Simulation summary

HSE06 predicts that BeAg2SiSe4 [I-4] has a ΔE_f of -0.51 eV per atom.